monoclinic HfO2 (space group P21/c), Nb on Hf's site next to Y on Hf's site, charge -1, spin 1/2, about C1 symmetry, nucleus: O with 1 Nb at 2.02 Å and 2 Hf at 2.07 to 2.12 Å, 2.02 Å from the atom with the most spin / HSE06 / ¹⁷O Fermi contact term: 3.60 MHz / ¹⁷O anisotropic hfi parameter (A∥ − a)/2: -3.77 MHz / atomic spin population (Voronoi partitioning): 0.031 electrons / site-projected net spin of p character (PAW sphere): 0.004 electrons
Mo3Al (space group Pm-3n), substitutional Nb on the Al site (NbAl) / RPBE on r2SCAN geometries (remark: not checked against measurements) / Nb impurity formation energy, referenced to bulk Nb and bulk Al: 1.56 eV
fluorinated m-ZrO2(-111) with 18.0 F/nm², reaction Zr* + F* + HNMe2(g) → Zr(NMe2)* + HF(g) at a top Zr atom (originally bonded to 6 F; already out on the surface, 6.4 Å from its lattice site), in a rebuilt form of the surface, 1.33 nm² cell / HSE06-D3(BJ)//r2SCAN+rVV10 (remark: not checked against measurements; includes a rearrangement of the surface; the surface has many rebuilt forms, and lower ones may exist; the surface is metastable, as it has a lower form) / reaction energy of the ligand's uptake: 0.72 eV
rearranged form of amorphous SiO2 with F, one impact of a neutral 50 eV Ar atom, incident along the normal, on a line that passes 0.81 Å from F at the top and 1.47 Å from Si 1.3 Å below the top, slab at 0 K, depths below the host's highest atom, negative above it / r2SCAN molecular dynamics (remark: one trajectory, not a mean; a learned potential made the glass) / projectile depth position (t = 0.8 fs): -3.11 Å / projectile depth position (t = 5 fs): -2.46 Å / projectile depth position (t = 9.2 fs): -1.82 Å / projectile depth position (t = 13.6 fs): -1.17 Å / projectile depth position (t = 16.6 fs): -0.80 Å / projectile depth position (t = 18.9 fs): -0.56 Å
O/Rh(100) adlayer, 5.2 O atoms/nm² / BEEF-vdW on rescaled rev-vdW-DF2 geometries (remark: the same calculation in rev-vdW-DF2 missed its lab check on pure metals) / per-O average adsorption energy relative to gaseous H2O minus gaseous H2, negative if exothermic: 0.54 eV
tetragonal rutile SnO2, substitutional In on the Sn site next to substitutional Sb on the Sn site (InSn–SbSn), in its lowest form at each charge / HSE06 (remark: not checked against measurements) / ΔV_rel (q = +1, E_F = E_V): 2.3 Å3 / relaxation volume in charge state +1 with the Fermi level at the conduction band minimum: 11.1 Å3
InAl3As4 (space group P-43m), substitutional vanadium on the In site, an ordered alloy, in the growth that favours it most, with chemical potentials relative to the elements of -1.33 eV for V and -0.78 eV for In / r2SCAN with HSE06 band edges (remark: not converged with the cell's size; not checked against measurements) / formation energy at the VBM for charge state +1: 1.23 eV
hexagonal La2O3 (space group P-3m1), substitutional Hf on the La site next to substitutional Sr on the La site (HfLa–SrLa), charge +1, spin 1/2, about C1 symmetry, nucleus: La with 7 O at 2.34 to 2.77 Å, 2.67 Å from the atom with the most spin / DD-PBE0 on HSE06 geometries (remark: a lower, rearranged state exists; the isotropic part lacks core polarization) / A_iso(¹³⁹La): -13.8 MHz / lanthanum-139 axial hyperfine parameter b (with A∥ = a + 2b): 1.53 MHz
the reaction IrCl(CO)3* → IrCl(CO)2* + CO* on Ir(111) precovered with 7.8 Si per nm², 1.03 nm² cell / harmonic transition-state theory on rev-vdW-DF2 (remark: this method missed its lab check on clean surfaces' barriers; a bond is so stretched that an adsorbate may be little more than its pieces; it may split as it lands; the barrier may be far too high, as the path may not begin at the reactant's lowest pose; only an estimate, as no saddle converged; may be too fast, as any rise to the separated fragments isn't counted) / log10 of the forward rate coefficient in s⁻¹ at 200 °C: 6.3 / log10 of the forward rate coefficient in s⁻¹ at 300 °C: 7.5 / log10 of the forward rate coefficient in s⁻¹ at 400 °C: 8.3
Al3Sc (space group Pm-3m), W solute atom at an Al lattice site, coherent TB on (111),, a mirror twin, relative to its site in the bulk / RPBE on rescaled r2SCAN geometries (VASP) (remark: not checked against measurements) / E_seg (0.0 Å from the fault midplane, coordinated by 8 Al + 4 Sc): -0.088 eV / E_seg (2.3 Å from the fault midplane, coordinated by 8 Al + 4 Sc): -0.034 eV
amorphous indium zinc oxide with an atomic In:Zn ratio of 2:1, O atom (bonded to 4 In at 2.16 to 2.39 Å), defect-free, quenched sample 5 / r²SCAN (remark: such values missed their lab check; a learned potential made the glass) / C_Q(¹⁷O): 4.25 MHz / asymmetry parameter of the nuclear quadrupole interaction: 0.25
hydroxyl-covered (0001) face of alpha-Al2O3 bearing 15.3 bridged OH groups per square nanometre, surface O atom (bonded to H and 2 Al, and to Ta of the adsorbate; donating 2 H bonds to O; 0.1 Å above the adsorbate-free surface's top heavy atom; one of 2 alike) beside the adsorbed product of the step O-H* + Ta(NtBu)(NEt2)3 → O-Ta(NtBu)(NEt2)2* + HNEt2, coverage 0.73 per nm² / HSE06 ΔSCF on r2SCAN+rVV10 geometries (remark: its lab check passed, but had no case like this; the product may have lower forms) / O 1s core-level binding energy (CLBE, from the surface's pre-adsorption vacuum level, aligned to one measured peak): 535.71 eV / O 1s CLS relative to the substrate component: 1.55 eV
an extra F atom in amorphous Ta75Si25, mean over cells, without zero-point energy / r²SCAN (remark: not checked against measurements; a most stable site has a host atom moved to another place, and a lower one may have been missed; a learned potential made the glass) / solution energy per atom at the energetically most favourable site, relative to F2(g): -2.51 eV
gas-phase dissociative electron attachment e⁻ + CrO2(NEtMe)2 → CrO(NEtMe)2 + O⁻ / ωB97M-V//ωB97X-D3(BJ) (remark: not checked against measurements; the double hybrid and the other functionals disagree) / thermodynamic energy threshold E_thr at 0 K: 3.07 eV
the product complex of the gas-phase abstraction Pt(MeCp)(CH3)3 + F → Pt(MeCp)(CH2)(CH3)2 + HF, doublet / PBE0-D3(BJ)//ωB97X-D3(BJ) (remark: not checked against measurements) / enthalpy relative to the separated reactants at 298 K: -184.7 kJ mol⁻¹
Be-Hf co-doped h-BN-like GaN (12.5% Be, 12.5% Hf of cation sites), constrained to be planar, stress-free, one quasi-random Ga36Be6Hf6N48 cell / r2SCAN+rVV10 / average effective coordination number of Ga: 3.6 / average bond length of Ga: 1.943 Å / average effective coordination number of Hf: 4.3 / average bond length of Hf: 2.062 Å / average effective coordination number of Be: 2.9 / average bond length of Be: 1.747 Å